Formula & Space group & Case & Theory & Remark & Formation energy [eV] \\
\hline
YSc2InN & P4/mmm & neutral H interstitial, 30-atom cell, μ_i = μ_i(pure element) & vdW-DF3-opt2 & doubtful: it includes the strain energy of another functional's geometry & -0.03 \\